DFT results

When Hf2CoNi3Si4 in P-4m2 is calculated with r²SCAN, the heat of formation is -0.75 eV atom⁻¹.